At the r2SCAN level, Ta₂Co₂Al (P4/mbm) (remark: metallic, and in good metals electrons carry most of the heat) shows a K/G of 2.01, a vl of 5.33 km s⁻¹, a transverse acoustic velocity of 2.91 km s⁻¹, an average sound velocity of 3.25 km s⁻¹, a Debye characteristic temperature of 398 K and a minimum lattice thermal conductivity κ_min of 1.0 W/mK.